DFT results

Ga replacing Al near the interface between an Al2O3 overlayer and GaN(0001), a-Al2O3/GaN(000-1) N-face, interface 2, 1.1 Å into the a-Al2O3, site bonded to 1 N and 4 O by TASK (remark: one site in one model; shallow levels aren't counted) => equilibrium defect charge state across the full band gap of GaN 0.00 e
BiSbTe3 (#10), substitutional H on the Te site (H_Te), ordered alloy, Wyckoff 2n, coordinated by 1 Sb and 2 Bi at an average distance of 3.04 Å by r2SCAN+rVV10 => d_min(H–Sb), q = +1 1.80 Å, off-centre displacement of the H atom at charge +1 1.20 Å, d_min(H–Sb), q = -1 1.77 Å, off-centre displacement of the H atom at charge -1 1.28 Å